Simulation summary

a tetragonal Co₂B(110)/cubic GeTe(111) stack was studied in r²SCAN+rVV10, where its shortest distance across equals 2.26 Å and its interface dipole equals 0.31 eV.

an orthorhombic MoP₂(010)/rhombohedral KYS₂(0001) stack was studied in r²SCAN+rVV10 (remark: this method failed a lab check: work of separation), where its work of separation equals 0.31 J/m².

Au(111) on TiO2-ended BaTiO3(001) (cubic perovskite structure) was studied in r²SCAN+rVV10 (remark: this method failed a lab check: a work of adhesion's change between two substrates), where its work of separation equals 0.82 J/m², its work of adhesion (at most twice the metal's surface energy) equals 0.82 J/m² and its contact angle equals 109 degrees.

Fm-3m LaSe(100) on Fm-3m LaSb(100) was studied in r²SCAN+rVV10, where its work of separation equals 0.80 J/m², its shortest distance across equals 3.23 Å and its contact potential equals -1.42 eV.